Computed values

Calculations on monoclinic Na$_{3}$Rh$_{2}$VSe$_{6}$ (space group C2/m) with DFT-r2SCAN yield a net spin moment of 0.17 Bohr magnetons per atom.